Computed values

r²SCAN + SOC run on Sr2Ti6O11N2 [Cm] finished: spin splitting of the valence band = 0.00 meV, conduction-electron spin splitting = 0.00 meV
r²SCAN + SOC run on GaSnO₂Cl [P2₁/m, no. 11] finished: spin splitting of the valence band = 0.00 meV, α (VB spin splitting) = 0.00 eV Å, conduction-electron spin splitting = 0.00 meV, conduction-band spin-splitting constant α = 0.00 eV Å
r²SCAN + SOC run on disodium selenate [Cmcm, no. 63] finished: spin splitting of the valence band = 0.00 meV, α (VB spin splitting) = 0.00 eV Å, conduction-electron spin splitting = 0.00 meV, conduction-band spin-splitting constant α = 0.00 eV Å
r²SCAN + SOC run on AgClO₄·H₂O [Pbca, no. 61] finished: spin splitting of the valence band = 0.00 meV, α (VB spin splitting) = 0.00 eV Å, conduction-electron spin splitting = 0.00 meV, conduction-band spin-splitting constant α = 0.00 eV Å
r²SCAN + SOC run on Au(O₂)F [C222₁, no. 20] finished: spin splitting of the valence band = 110 meV, α (VB spin splitting) = 0.49 eV Å, conduction-electron spin splitting = 88 meV
r²SCAN + SOC run on Cs3PbCd2Cl9 [P-3m1] finished: spin splitting of the valence band = 0.00 meV, α (VB spin splitting) = 0.00 eV Å, conduction-electron spin splitting = 0.00 meV, conduction-band spin-splitting constant α = 0.00 eV Å
r²SCAN + SOC run on zinc monosulfide polytype 54R finished: spin splitting of the valence band = 0.00 meV, conduction-electron spin splitting = 0.00 meV
r²SCAN + SOC run on C₂₂H₃₀NiS₄ [P-1, no. 2] finished: spin splitting of the valence band = 0.00 meV, α (VB spin splitting) = 0.00 eV Å, conduction-electron spin splitting = 0.00 meV, conduction-band spin-splitting constant α = 0.00 eV Å